F on O's site in amorphous Ga-Zn oxide (Ga:Zn = 1:5), at an O site originally bonded to Zn at 1.88 Å, Zn at 1.90 Å, Ga at 1.98 Å by HISS (remark: a learned potential made the glass; not checked against measurements; one site in one model) -> energy of reaction of ½F₂ with the oxygen vacancy of charge 0 to give a filled site of charge +1 (Fermi level at the bottom of the conduction band, negative if energetically favourable) -4.12 eV, energy of reaction of ½F₂ with the oxygen vacancy of charge +2 to give a filled site of charge +1 (Fermi level at the bottom of the conduction band, negative if energetically favourable) -5.39 eV
amorphous silicon oxycarbide with 9% C and without H, containing one interstitial Na atom, midgap Fermi level by r2SCAN+rVV10 on r2SCAN geometries (remark: not checked against measurements; the glass is a bond-switching model) -> stable charge state q 1 e
hydrogenated amorphous carbon (a-C:H, 36 at.% H, C₉₆H₅₄ cell), one CO molecule, at the bottleneck of one simulation cell, centered 1.78 Å from the nearest atom of the unperturbed glass, shortest guest–host contact C···H 1.85 Å by transition-state theory on r2SCAN+rVV10 (remark: not checked against measurements; the glass is a bond-switching model; for the intact gas, which may also react with the glass; a lower path may be missing; uncertain by an order of magnitude or more; a real film may be far more permeable) -> base-10 logarithm of the gas permeability of that cell in mol/(m·s·Pa) at 25 °C in the dilute limit -33.9, base-10 logarithm of the gas permeability of that cell in mol/(m·s·Pa) at 200 °C in the dilute limit -27.0, base-10 logarithm of the gas permeability of that cell in mol/(m·s·Pa) at 400 °C in the dilute limit -23.5
InGaZnO₄ quenched into the amorphous state at 3 K ps⁻¹, Zn atom (bonded to 4 O at 1.94 to 1.97 Å), defect-free, melt-quenched sample 2 by r2SCAN with semicore states (remark: such values missed their lab check; a learned potential made the glass) -> electric quadrupole interaction constant C_Q(⁶⁷Zn) -14.1 MHz
Si adatom on a MnP-type RhSi(011) surface whose outermost layer is silicon, most stable bulk-truncated termination by PBEsol + transition-state theory with r2SCAN vibrations (remark: the same calculation in r2SCAN missed its lab check on pure metals' adatoms) -> log10 D_defect (cm²/s) at 300 °C, ⊥ [100] -10.0, decimal logarithm of the thickness-weighted surface mass diffusivity δD in cm³/s at 100 °C, across [100], in the stoichiometric crystal -28.2, decimal logarithm of the thickness-weighted surface mass diffusivity δD in cm³/s at 300 °C, across [100], in the stoichiometric crystal -21.9, decimal logarithm of the thickness-weighted surface mass diffusivity δD in cm³/s at 400 °C, across [100], in the stoichiometric crystal -20.1
polar orthorhombic (Pca21) ZrO₂ with Sr on 3.12% of the cation sites and compensating vacancies on 1.56% of the O sites, film constrained in plane to the (111) net of the polar phase, biaxially strained by +3%, own lowest-energy orientation, alloy modeled by one Zr₃₁SrO₆₃ SQS by PBEsol (remark: not checked against measurements) -> ΔE relative to the polar Pca2_1 film 0.0 meV per formula unit
gaseous MoBr(CO), name: bromo(carbonyl)molybdenum by ωB97X-D3(BJ) -> Mo-Br internuclear distance 2.456 angstrom, Mo-C internuclear distance 2.107 angstrom, angle Br-Mo-C 180 degrees
Co atom dissolved interstitially in amorphous Si₃N₄, average of the lowest-energy sites of the cells by r²SCAN (remark: not checked against measurements; a learned potential made the glass; the guest binds to a flaw of the glass in some cells) -> charge-state transition level (2+/+) referenced to the VBM 0.75 eV, charge-state transition level (+/0) referenced to the VBM 1.52 eV, charge-state transition level (0/-) referenced to the VBM 2.05 eV
MoCl₄* + H* → MoCl₃* + HCl* on the Mo/N-terminated β-Mo₂N(001) surface by harmonic transition-state theory on r2SCAN+rVV10//rev-vdW-DF2 (remark: the same calculation in rev-vdW-DF2 missed its lab check on barriers; may include the slab's own magnetism; only an estimate, as no saddle converged) -> 200 °C forward rate constant per site at unit coverages, log10(k/s⁻¹) -15.7, 300 °C forward rate constant per site at unit coverages, log10(k/s⁻¹) -10.5, 400 °C forward rate constant per site at unit coverages, log10(k/s⁻¹) -6.7, log10 of the reverse rate constant in s⁻¹ at 300 °C, per site at unit coverages 11.1
conversion of Rh(CH₃CH(CH₂)CH₃)(CO)₂ + H to Rh(CO)₂ + CH₃CH(CH₃)CH₃ (all species adsorbed) on the Al/Rh termination of RhAl(110) by rev-vdW-DF2 (remark: this method puts whole depositions too far uphill) -> energy change of the surface reaction, each species adsorbed on its own -0.64 eV
amorphous In-Ga mixed oxide with a molar In-to-Ga ratio of 1:1, O atom (bonded to 4 In; 3.78 Å from the defect) at interstitial H (charge -1; as a hydroxyl; nearest metals Ga at 2.3 Å, In at 2.5 Å, In at 2.8 Å, In at 3.1 Å and In at 3.4 Å) by HSE06 on r2SCAN geometries (remark: such values missed their lab check; a learned potential made the glass; metals trap two of the electrons, and in HSE06 such forms are almost never as stable as charge +1; includes a lasting rearrangement of the glass) -> electric quadrupole coupling constant C_Q of the O-17 nucleus -2.32 MHz
oxygen solute at the Σ11[11̄0](332) symmetrical tilt grain boundary in face-centered cubic copper, 1.20 nm² per solute atom by PBEsol (remark: the same calculation in r2SCAN missed its lab check) -> E_seg,min (from a bulk Cu interstitial site, negative if bound) -1.06 eV